YbI2 (space group Pnnm) | MS-PBEl | volume per atom 42.8 Å3/atom
C4 Nb4 Ta1 (space group I4/m, No. 87) | MACE-MPA-0 (machine-learned potential) (remark: without LO-TO splitting) | highest optical phonon frequency at Γ 667 1/cm
Ag1 Cu3 Nb4 O12 (space group P1, No. 1) | HSE06 hybrid DFT | computed band gap 1.93 eV
As1 In3 Sb2 (space group P-3m1, No. 164), P3m1 ordering, 33% unlike pairs | MACE-MPA-0 (machine-learned potential) (remark: doubtful: a label or description may not fit the structure that was computed) | energy measured from that of the P-3m1 ordering with an unlike-pair fraction of 33% 0.241 meV/atom
Al1 O6 Sn2 Ta1 (space group R-3, No. 148), lattice parameters set to Ge2AlTaO6 values | HSE06 hybrid DFT | computed minimum direct band gap 2.904 eV
NpTe (space group Fm-3m) | LDA (VWN) | density of states within about 0.2 eV of the Fermi energy 4.622 states/eV per atom | Fermi velocity averaged over the Fermi surface 0.740 10⁵ m/s | spin polarization near the Fermi level 89.95 % | max. atomic spin moment ms 3.861 μB
CaAgBr4 (space group I4/mcm) | r2SCAN meta-GGA | density of states within about 0.4 eV of the Fermi energy 0.352 states/eV per atom
Ag1 Co1 (space group R-3m, No. 166), +1.6% (0001) biaxial strain | DFT (PBEsol) | volume per atom 14.0 Å3/atom
Ge3 Ir2 Rh1 Sc3 (space group Amm2, No. 38) | SevenNet-l3i5 (machine-learned potential) | volume per atom 16.8 Å3/atom
Ga2 Se3 (space group P6_1, No. 169), +0.5% (10-10) biaxial strain | r2SCAN meta-GGA | CBM effective mass 0.18 mₑ
Cu2 Ga4 La3 (space group C2/m, No. 12) | PET-MAD-S 1.6 (machine-learned potential) | lowest Γ-point phonon frequency excluding acoustic modes (imaginary reported as negative) 42.21 1/cm
F1 O4 P1 W1 (space group C2/c, No. 15), +2% (001) biaxial strain | r2SCAN meta-GGA (remark: doubtful) | maximum first-shell bond length around tungsten 2.002 Å
IrCoZn2 (space group P4/mmm) | MACE-MPA-0 (machine-learned potential) (remark: doubtful: it relaxed to a cell whose proportions differ from the given one's by over 8%) | volume per atom 13.1 Å3/atom
Ni1 Pt2 W3 (space group P4/mmm, No. 123) | PBEsol+DMFT | maximum dynamically screened moment of a d shell in the paramagnetic state 0.100 μB | instantaneous d-shell moment (maximum over sites) 1.063 μB | mass enhancement m*/m 1.095
Al2 As7 Ga5 In1 Sb1 (space group Pm, No. 6), +1% strain applied along the [001] axis | r2SCAN meta-GGA | maximum first-shell bond length around gallium 2.522 Å | average transverse strain -0.193 %
Eu2In6Cd (space group P-3m1) | DFT (PBEsol) | magnetization M 1.56 Bohr magnetons per atom
Lu3PBi2 (space group P-3m1) | HSE06 hybrid DFT | density of states within about 0.2 eV of the Fermi energy 0.148 states/eV per atom
Ni1 Ru9 (space group P-6m2, No. 187), -3.6% (0001) biaxial strain | r2SCAN meta-GGA (remark: doubtful: the k-mesh, or the interpolation on it, may be too coarse) | density of states within about 0.2 eV of the Fermi energy 0.840 states/eV per atom
Na3 Ni1 O2 (space group P4_2/mnm, No. 136), spin-restricted | WC | computed band gap 0.00 eV
Bi1 In2 Te1 (space group P4/mmm, No. 123) | GAM | density of states within about 0.2 eV of the Fermi energy 0.511 states/eV per atom | Fermi velocity averaged over the Fermi surface 7.614 10⁵ m/s
LaLu2TaO7 (space group Cmcm), +1.5% biaxial strain in the (001) plane | SevenNet-0+D3(BJ) (machine-learned potential) | ΔE vs. the undeformed cell 5.242 meV/atom | average in-plane stress (tensile positive) 4.168 GPa
P3 W2 (space group C2/m, No. 12) | DFT (PBEsol) | formation energy per atom -0.46 eV per atom
Ge1 Si1 Ta1 V2 W1 (space group Pm, No. 6) | r2SCAN meta-GGA | mass density 10.89 g/cc | mean NN distance 2.510 Å | unit-cell edge length a 6.355 Å | unit cell dimension b 3.990 Å | c-axis lattice parameter 6.827 Å | conventional unit-cell parameter β 90.03 °
FeIr8 (space group I4/mmm) | r2SCAN meta-GGA | volume per atom 14.0 Å3/atom